Simulation summary

Compound; System; Functional; Remark; Result
cyclo[CH2CH2CH2CH2CH2CH2CH2CH] adsorbed on Rh(111); -; optB88-vdW//rev-vdW-DF2; the same calculation in rev-vdW-DF2 missed its lab check; formation energy (reference species: CH4(g), H2(g)) 5.16 eV
interstitial O2 in low-density a-InGaZnO4 (4.75 g/cm³); relative to O2 gas with EF at the conduction band minimum, for a void-adjacent site whose q = 0 configuration is triplet O2 with neither O metal-bound; DD-PBE0; "a learned potential made the glass; not checked against measurements, and a related check on crystals missed; without dispersion; one site in one model"; "energy required to form the defect in charge state 0 0.01 eV; energy required to form the defect in charge state -1 -0.98 eV; energy required to form the defect in charge state -2 -1.71 eV"